Crystal & Space group & Theory & Bulk modulus K [GPa] \\
\hline
Cu$_{3}$Mo$_{2}$O$_{12}$W$_{2}$Y & C2/m & MACE-MPA-0 (machine-learned potential) & 198 \\
Mg3HfNi4 & P4/mmm & MACE-MPA-0 (machine-learned potential) & 87 \\